Computed values

Ni2O6WZn [R3, no. 146], neutral vacancy on the O sublattice, O-rich regime; r²SCAN; formation energy 4.15 eV
NiO6TeTi [P4_2nm, no. 102], neutral vacancy on the O sublattice, O-rich regime; r2SCAN+U; formation energy 2.84 eV
Bi5O12Ru2 [C2/m, no. 12], neutral vacancy on the O sublattice, O-rich regime; r²SCAN; formation energy 1.97 eV
CaO6SnTi2 [Amm2, no. 38], neutral vacancy on the Ti sublattice, Ti-rich regime; r²SCAN; formation energy 10.25 eV
Be2MgSe3 [Cc, no. 9], neutral vacancy on the Se sublattice, Se-rich regime; HSE06; formation energy 4.22 eV
Ag3InO8P2 [C2/m, no. 12], neutral vacancy on the Ag sublattice, Ag-rich regime; r²SCAN; formation energy 0.80 eV
As2TeSe2 [P21/c], neutral Se vacancy, Se-rich; r²SCAN; formation energy 0.89 eV
rhombohedral KNbO3 [R3m], neutral O vacancy, O-rich; r²SCAN; formation energy 5.46 eV
Ag2GeMgSe4 [I-4, no. 82], neutral vacancy on the Ag sublattice, Ag-rich regime; r²SCAN; formation energy 0.84 eV
chalcopyrite GaLiTe2, neutral vacancy on the Ga sublattice, Ga-rich regime; r²SCAN; formation energy 3.21 eV
Ru2TaTi [Fm-3m, no. 225], neutral vacancy on the Ta sublattice, Ta-rich regime; r²SCAN; formation energy 1.00 eV
ordered inverse spinel O4TiZn2, neutral vacancy on the Ti sublattice, Ti-rich regime; r²SCAN; formation energy 13.73 eV